DFT results

Within transition-state theory on ωB97M-V//r²SCAN+rVV10, the reaction Ge-H* + ZrCl4 → Ge-Cl* + ZrHCl3 (ligand's swap with surface hydrogen) on H-covered Ge(100)-(2×1) at 1 ML (one H per dimer atom) (surface cell area 1.28 nm²) (remark: not checked against measurements; the products lie above the transition state) is found to have a log10(rate/s⁻¹) per free site from the gas at 1 Torr, 100 °C of -8.6, a log10(rate/s⁻¹) per free site from the gas at 1 Torr, 200 °C of -6.6, a log10(rate/s⁻¹) per free site from the gas at 1 Torr, 300 °C of -5.2, a log10(rate/s⁻¹) per free site from the gas at 1 Torr, 400 °C of -4.3, a log10 k (s⁻¹) for barrier crossing from the adsorbed state, 100 °C of -5.7 and a log10 k (s⁻¹) for barrier crossing from the adsorbed state, 200 °C of -1.9. The reaction GeH3SiH3(g) + H* → SiH3* + GeH4(g) (exchange with a surface group; the molecule's Si atom gives one of its own H atoms to the leaving group, and takes the surface's) at a surface Si atom on H-terminated Si(111) (1.15 nm² surface cell) was studied in transition-state theory on r²SCAN+rVV10 (remark: not checked against measurements), where its log10(r/s⁻¹) per free site from the gas at 1 Torr and 400 °C equals -10.6, its log10(r/s⁻¹) per free site from the gas at 1 Torr and 600 °C equals -7.6, its log10(r/s⁻¹) per free site from the gas at 1 Torr and 800 °C equals -5.6, its log10(r/s⁻¹) per free site from the gas at 1 Torr and 1000 °C equals -4.2 and its log10 k for the surface reaction of the adsorbed reactant (k in s⁻¹, 400 °C) equals -1.6. The etch step (*O)3SiF + HBr(g) → (*O)2SiBrF + *OH (HBr breaking the Si-O back bond) on amorphous SiO$_{2}$ surface with a coverage of 4.1 OH/nm² (at the Si atom initially bonded to one F (1.58 Å) and three O (1.60, 1.61, 1.63 Å), 1.63 Å bond cleaved, 1.45 nm² surface cell) was studied in transition-state theory on HSE06-D3(BJ)//r²SCAN+rVV10 with a ωB97M-V cluster correction (remark: r2SCAN+rVV10 missed its lab check on barriers; one patch of a glass that a learned potential made; one site of one small amorphous model; the reference surface relaxed to a lower form; the surface is metastable, as it has a lower form), where its log10(r/s⁻¹) for barrier crossing per vacant site from the gas at 1 Torr and 25 °C equals -16.7, its log10(r/s⁻¹) for barrier crossing per vacant site from the gas at 1 Torr and 250 °C equals -8.5, its log10(r/s⁻¹) for barrier crossing per vacant site from the gas at 1 Torr and 600 °C equals -4.0, its log₁₀ of the surface reaction rate constant k (s⁻¹) from the adsorbed state at 25 °C equals -12.1, its log₁₀ of the surface reaction rate constant k (s⁻¹) from the adsorbed state at 250 °C equals -1.9 and its log₁₀ of the surface reaction rate constant k (s⁻¹) from the adsorbed state at 600 °C equals 3.4. Within transition-state theory on RPBE//r²SCAN+rVV10, the etch step H(g) → H (on the site's own Si), with the surface's N-Si parted (the first reaction of H• near the Si-N back bond (to *NH) of (*N)2(*NH)SiF) on F/NH-terminated β-Si$_{3}$N$_{4}$(0001) (6.0 F/nm², 6.0 NH/nm²) (1.50 nm² supercell) (remark: r2SCAN+rVV10 missed its lab check on barriers; a lower path may exist; another bond may react more easily; semilocal DFT tends to lower or remove radicals' barriers; the saddle may be that of another motion) is found to have a log10(r/s⁻¹) for barrier crossing per vacant site from the gas at 1 Torr and 25 °C of -17.3, a log10(r/s⁻¹) for barrier crossing per vacant site from the gas at 1 Torr and 250 °C of -8.0 and a log10(r/s⁻¹) for barrier crossing per vacant site from the gas at 1 Torr and 600 °C of -3.1.